Calculated properties

With DFT-r2SCAN, we obtain for tetragonal Cu4PdY5 in P4/mmm a resistivity–mean free path product along the worst axis of 21.8 ×10⁻¹⁶ Ω m². With DFT-r2SCAN, we obtain for tetragonal CuMg2Pd3 in P4/mmm a resistivity–mean free path product along the worst axis of 21.2 ×10⁻¹⁶ Ω m². With DFT-r2SCAN, we obtain for hexagonal AuCuTa in P-6m2 a resistivity–mean free path product along the worst axis of 28.4 ×10⁻¹⁶ Ω m². With DFT-r2SCAN, we obtain for PrCoSi in P4/nmm a resistivity–mean free path product along the worst axis of 68.6 ×10⁻¹⁶ Ω m². Calculations on triclinic AgLa3Rh in P-1 with DFT-r2SCAN yield a resistivity–mean free path product along the worst axis of 27.7 ×10⁻¹⁶ Ω m². With DFT-r2SCAN, we obtain for orthorhombic TlYb2 in Pnma a resistivity–mean free path product along the worst axis of 44.1 ×10⁻¹⁶ Ω m². With DFT-r2SCAN, we obtain for HfV3C2As2 in P3m1 a resistivity–mean free path product along the worst axis of 21.9 ×10⁻¹⁶ Ω m². Calculations on rhombohedral Pd3PtSc4 in R-3m with DFT-r2SCAN yield a resistivity–mean free path product along the worst axis of 9.64 ×10⁻¹⁶ Ω m².